First-principles data

Formula & Space group & Case & Method & Net spin moment of the cell [μB] & Largest spin moment on one atom [μB] \\
\hline
TiSc$_2$O$_5$ & Cmc2$_1$ & calcium substituting for scandium (site 1 of 2), 1 of 12 replaced & r²SCAN+rVV10 & 1 & 0.484 \\